Formula; Space group; Case; Theory; Remark; Defect formation energy [eV]
Ge11 Sn5; P1; neutral germanium vacancy defect (site 11 of 11), 48-atom cell, Ge-rich; HSE06 hybrid DFT; doubtful: it includes the strain energy of another functional's geometry; 1.4
Cr1 Mn2 Te6 Ti1; R3; neutral antisite tellurium on the manganese sublattice (next to 6 Te and 1 Ti), 30-atom cell, from the pure elements; DFT (PBEsol); -; 1.9
Mg1 O3 Zn2; Amm2; neutral antisite magnesium on the zinc sublattice (site 4 of 4), 24-atom cell, from the pure elements; rVV10; -; -2.7
Ca4La; R-3m; neutral Ca vacancy (next to 9 Ca and 3 La), 35-atom cell, Ca-rich; DFT (PBEsol); -; 1.3
Cu1 Mg1 O4 Pd1; Imma; neutral copper vacancy defect, 28-atom cell, from the pure elements; r2SCAN meta-GGA; doubtful; 2.7
As4 Ga4 In3 P3; R3m; neutral antisite indium on the gallium sublattice (site 4 of 4), 42-atom cell, from the pure elements; r2SCAN+D3(BJ); doubtful: it includes the strain energy of another functional's geometry; 0.1
Mg2Y3Ag; P4/mmm; neutral Mg-on-Y antisite (14-fold site), 24-atom cell, from the pure elements; HSE06 hybrid DFT; doubtful: it includes the strain energy of another functional's geometry; 0.3
Ga1 Ir1 Zr4; P4/mcc; neutral gallium vacancy defect, 24-atom cell, from the pure elements; optPBE-vdW; -; 2.3